Calculated properties

r²SCAN+rVV10 gives Y3BBi (Pm-3m) a real permittivity ε′ at 633 nm of 1.0 and an imaginary part of the dielectric function at 633 nm of 15.
r²SCAN+rVV10 gives Ba2IrCuN (P4/mmm) a ⟨V_Bader⟩(Ba) of 26.4 Å3, a ⟨V_Bader⟩(Ir) of 27.7 Å3, a ⟨V_Bader⟩(Cu) of 29.3 Å3 and a ⟨V_Bader⟩(N) of 11.9 Å3.
DFT (r2SCAN) predicts that LaNiPdSbAs (P4/nmm) has a bulk modulus B of 111 GPa.
DFT (r2SCAN) gives CaMnAl11 (C2/m) a C44 of 50.5 GPa, a C55 of 44.4 GPa, a C66 of 45.2 GPa, a C15 of -1.8 GPa, a C25 of -5.7 GPa and a C35 of 0.3 GPa.
r²SCAN+U gives KGaUCl6 (P-31c) a magnetisation μ_0M of 0.077 T.
DFT (r2SCAN) gives CaTaIr2Al (I-4m2) (remark: metallic, and in good metals electrons carry most of the heat) an electronic heat conductivity λ_e at 300 K by the Wiedemann–Franz–Lorenz law of 17 W/(m·K), a ratio of bulk modulus to shear modulus of 3.78, a v_l of 4.28 km/s, a shear wave velocity of 1.89 km/s, a mean sound speed of 2.13 km/s, a Debye temperature of 237 K and a κ_L,min of 0.62 W/(m·K).
r²SCAN+rVV10 gives BaSrLa2Se4 (P2/m) an average partial charge on barium by Bader partitioning of 1.28 e, an average partial charge on strontium by Bader partitioning of 1.44 e, an average partial charge on lanthanum by Bader partitioning of 1.64 e and an average partial charge on selenium by Bader partitioning of -1.50 e.
DFT (r2SCAN) predicts that Sc6Pd5Sb (Cmmm) has a hyperbolic spectral bandwidth Δ(ħω) of 0.00 eV and a mean ε2 over 800–2500 nm (interband only, no Drude term) of 31.
DFT (r2SCAN) predicts that ScMg2SnC (P4/mmm) has an interband part of Im ε(ω) at a photon energy of 3 eV of 11 and an interband part of Im ε(ω) at a photon energy of 5 eV of 9.4.
r²SCAN+rVV10 gives In2NpI4Br2 (C2/m) a site-projected magnetic moment of Np of 3.02 μ_B, a site-projected magnetic moment of I of -0.04 μ_B and a site-projected magnetic moment of Br of -0.04 μ_B.
DFT (r2SCAN) predicts that Ba2Pd4InSb3 (P-4m2) has a ⟨V_Bader⟩(Ba) of 26.0 Å3, a ⟨V_Bader⟩(Pd) of 22.7 Å3, a ⟨V_Bader⟩(In) of 22.0 Å3 and a ⟨V_Bader⟩(Sb) of 26.5 Å3.
DFT (r2SCAN) predicts that Mg2Ag2Ga3 (C2/m) has a bulk modulus B of 71 GPa.